Computed values

Compound	Functional	Remark	Result
coherently strained Ti on Pd(111)	r2SCAN+rVV10	this method missed its lab check on wetting; the slab's magnetism may be an artefact	energy cost per atom of growing monolayer 3 from strain-free bulk metal 0.19 eV
coherently strained Al on Au(110)	PBEsol	the same calculation in r2SCAN+rVV10 missed its lab check on wetting	energy cost per atom of growing monolayer 3 from strain-free bulk metal -0.16 eV; energy to add 2 monolayers together from the unstrained bulk metal, per cell with one atom in each -0.69 eV
pseudomorphic Ti on bare cubic TaN(100)	RPBE	the same calculation in r2SCAN+rVV10 missed its lab check on wetting; includes a change of the substrate itself; a soft, vacancy-free slab, unlike the real crystal; the slab's layers can slide, which moves energies by 0.2 eV	energy cost per atom of growing monolayer 3 from strain-free bulk metal 0.15 eV
pseudomorphic Pt overlayer on clean cubic TaN(100)	RPBE	the same calculation in r2SCAN+rVV10 missed its lab check on wetting; includes a change of the substrate itself; a soft, vacancy-free slab, unlike the real crystal; the slab's layers can slide, which moves energies by 0.2 eV	energy cost per atom of growing monolayer 3 from strain-free bulk metal -0.01 eV
pseudomorphic Cu on bare cubic TaN(100)	rev-vdW-DF2	the same calculation in r2SCAN+rVV10 missed its lab check on wetting; a form with a torn or sheared substrate is lower; includes a change of the substrate itself; a soft, vacancy-free slab, unlike the real crystal; the slab's layers can slide, which moves energies by 0.2 eV	energy cost per atom of growing monolayer 3 from strain-free bulk metal 0.09 eV
pseudomorphic Pb on Mg(0001)	PBEsol	the same calculation in r2SCAN+rVV10 missed its lab check on wetting; a layer relaxed to another structure in this method	energy cost per atom of growing monolayer 3 from strain-free bulk metal 0.14 eV
pseudomorphic Ru on bare MgO(100)	PBEsol	the same calculation in r2SCAN+rVV10 missed its lab check on wetting	energy cost per atom of growing monolayer 3 from strain-free bulk metal 0.89 eV
coherently strained Mo on Pd(110)	r2SCAN+rVV10	this method missed its lab check on wetting; the slab's magnetism may be an artefact	energy cost per atom of growing monolayer 3 from strain-free bulk metal 0.44 eV
coherently strained Fe on Ti(0001)	PBEsol	the same calculation in r2SCAN+rVV10 missed its lab check on wetting; the slab's magnetism may be an artefact	energy cost per atom of growing monolayer 3 from strain-free bulk metal 0.51 eV